Crystal  Space group  Case  Method  Result  experiment
hexagonal Ti10Ge3As3  No. 189  -  LDA  D_calc 6.34 g/cm³; signed distance to the hull of all other phases (positive above) 4 meV per atom; electronic density of states at the Fermi level N(EF) 0.76 per eV per atom  -
tetragonal ordered Ba0.5Ca0.5HfO3  No. 107  -  r2SCAN  D_calc 7.34 g/cm³; signed distance to the hull of all other phases (positive above) 76 meV per atom; atomisation energy per atom 6.97 eV/atom  -
monoclinic Sc5Co  No. 12  -  r2SCAN  D_calc 3.52 g/cm³; signed distance to the hull of all other phases (positive above) 35 meV per atom; atomisation energy per atom 4.21 eV/atom; electronic density of states at the Fermi level N(EF) 0.65 per eV per atom  -
triclinic MgZr7Ta8C16  No. 2  -  r2SCAN  D_calc 10.03 g/cm³; signed distance to the hull of all other phases (positive above) 15 meV per atom; atomisation energy per atom 7.91 eV/atom; electronic density of states at the Fermi level N(EF) 0.22 per eV per atom  -
hexagonal Hf2Ta2Al3  No. 191  -  r2SCAN  D_calc 10.70 g/cm³; signed distance to the hull of all other phases (positive above) -11 meV per atom; atomisation energy per atom 6.04 eV/atom; electronic density of states at the Fermi level N(EF) 0.47 per eV per atom  -
CdGe2O5  P-1  -  r2SCAN  D_calc 6.24 g/cm³; signed distance to the hull of all other phases (positive above) 7 meV per atom; atomisation energy per atom 4.58 eV/atom  -
Co8Al16B  R3m  no spin  r2SCAN  D_calc 4.74 g/cm³; atomisation energy per atom 4.34 eV/atom; electronic density of states at the Fermi level N(EF) 0.237 per eV per atom  -
triclinic Ba4VN4  No. 2  -  r2SCAN+rVV10  D_calc 5.45 g/cm³; signed distance to the hull of all other phases (positive above) 23 meV per atom; atomisation energy per atom 4.76 eV/atom  -
hexagonal Ti4Al3C6  No. 194  -  r2SCANh  D_calc 4.20 g/cm³; signed distance to the hull of all other phases (positive above) 41 meV per atom  -
triclinic Pd8ReSe15  No. 1  -  r2SCAN+rVV10  D_calc 7.67 g/cm³; signed distance to the hull of all other phases (positive above) 186 meV per atom; atomisation energy per atom 3.67 eV/atom; electronic density of states at the Fermi level N(EF) 0.53 per eV per atom  -
antifluorite dicalcium silicide  -  -  r2SCAN  D_calc 1.96 g/cm³; signed distance to the hull of all other phases (positive above) -43 meV per atom; atomisation energy per atom 3.49 eV/atom  Ca2Si (Pnma): density 2.12 g/cm³ (X-ray)
hexagonal Nb2Mn3Ir  No. 194  -  r2SCAN  D_calc 10.09 g/cm³; signed distance to the hull of all other phases (positive above) 7 meV per atom; atomisation energy per atom 5.22 eV/atom; electronic density of states at the Fermi level N(EF) 0.64 per eV per atom  -